{"formula": "KNaSrCaBr6", "sg": "R3", "xc": "mTASK", "remark": "doubtful", "reciprocal of the direction-averaged inverse hole effective mass [m₀]": 1.623}
{"formula": "monoclinic Cl6 Cs1 V1", "sg": "No. 12", "xc": "vdW-DF-C09", "remark": "doubtful: it relaxed to a cell whose proportions differ from the given one's by over 8%", "reciprocal of the direction-averaged inverse hole effective mass [m₀]": 1.315}
{"formula": "cubic Al1 Au1 Li1 Sc1", "sg": "No. 216", "xc": "LDA", "reciprocal of the direction-averaged inverse hole effective mass [m₀]": 0.432}
{"formula": "rhombohedral Hg1 Mg1 S4 Zn2", "sg": "No. 160", "xc": "LDA", "reciprocal of the direction-averaged inverse hole effective mass [m₀]": 0.425}
{"formula": "Na2RaSnSe4", "sg": "I-42m", "xc": "PBEsol", "remark": "doubtful", "reciprocal of the direction-averaged inverse hole effective mass [m₀]": 1.028}
{"formula": "monoclinic Ca3 Hf1 N6 Zr2", "sg": "No. 12", "xc": "vdW-DF3-opt2", "reciprocal of the direction-averaged inverse hole effective mass [m₀]": 0.398}
{"formula": "SiP", "sg": "R3m", "case": "sheet, 1 layer", "xc": "rVV10", "reciprocal of the direction-averaged inverse hole effective mass [m₀]": 2.974}
{"formula": "monoclinic Ga3 In1 Se3 Te1", "sg": "No. 8", "case": "ultrathin sheet, number of layers: 2", "xc": "r²SCAN+D3(BJ)", "reciprocal of the direction-averaged inverse hole effective mass [m₀]": 0.255}